First-principles data

compound	space group	functional	ν_VRH	isotropic aggregate VP [km/s]	polycrystalline shear wave velocity [km/s]	elastic Debye temperature θD [K]
HfFeIrAl	F-43m	PET-OMat-S (machine-learned potential)	0.280	5.063	2.797	378.8